Simulation summary

## β-Ga2O3 [C2/m], Cl on O's site next to Li on Ga's site, charge +1, spin 1, on the Ga site with 4 O at a mean 1.84 Å and the O site with 3 Ga at a mean 1.91 Å, about Cs symmetry, nucleus: Li with 3 O at 1.78 to 1.84 Å and 1 Cl at 2.24 Å, part of the defect, 1.84 Å from the atom with the most spin
r2SCAN on HSE06 geometries results
contact hyperfine coupling to the lithium-7 nucleus: -4.61 MHz
anisotropic ⁷Li hyperfine constant b (A∥ = a + 2b): 1.77 MHz
nuclear quadrupole coupling constant of lithium-7: -0.30 MHz
net spin within the atom's Voronoi cell: -0.011 electrons

## α-quartz O₂Si [P3₂21], Liᵢ–N_O complex, charge -1, spin 1/2, about C1 symmetry, nucleus: Li with 3 O at 1.85 to 2.10 Å, 1 N at 1.89 Å and 1 Si at 2.51 Å, part of the defect, 2.7 Å from the atom with the most spin
HSE06 results
remark: this charge is never the stable one
contact hyperfine coupling to the lithium-7 nucleus: 1.80 MHz
anisotropic ⁷Li hyperfine constant b (A∥ = a + 2b): 0.83 MHz
nuclear quadrupole coupling constant of lithium-7: 0.27 MHz
asymmetry parameter η: 0.48
net spin within the atom's Voronoi cell: 0.004 electrons

## wurtzite GaN [P63mc], In on Ga's site next to Li on Ga's site, charge -1, spin 1/2, about Cs symmetry, nucleus: Li with 4 N at 1.95 to 2.36 Å, part of the defect, 2.36 Å from the atom with the most spin
DD-PBE0 on HSE06 geometries results
contact hyperfine coupling to the lithium-7 nucleus: -7.07 MHz
anisotropic ⁷Li hyperfine constant b (A∥ = a + 2b): 2.55 MHz
nuclear quadrupole coupling constant of lithium-7: -0.37 MHz
net spin within the atom's Voronoi cell: 0.019 electrons

## wurtzite AlN [P63mc], Li on Al's site next to Li on Al's site, charge -1, spin 1/2, about C1 symmetry, nucleus: Li with 4 N at 1.88 to 2.03 Å, part of the defect, 1.95 Å from the atom with the most spin
DD-PBE0 on HSE06 geometries results
remark: the ground state is unsure
contact hyperfine coupling to the lithium-7 nucleus: -4.95 MHz
anisotropic ⁷Li hyperfine constant b (A∥ = a + 2b): -2.44 MHz
nuclear quadrupole coupling constant of lithium-7: 0.39 MHz
net spin within the atom's Voronoi cell: 0.045 electrons

## m-HfO₂, Liᵢ–Lu_Hf complex, charge +1, spin 1/2, about C1 symmetry, nucleus: Li with 5 O at 1.80 to 2.31 Å, 2 Hf at 2.48 to 2.75 Å and 1 Lu at 2.60 Å, part of the defect, 3.43 Å from the atom with the most spin
r2SCAN on HSE06 geometries results
contact hyperfine coupling to the lithium-7 nucleus: -0.61 MHz
anisotropic ⁷Li hyperfine constant b (A∥ = a + 2b): 0.50 MHz
nuclear quadrupole coupling constant of lithium-7: 0.28 MHz
net spin within the atom's Voronoi cell: 0.000 electrons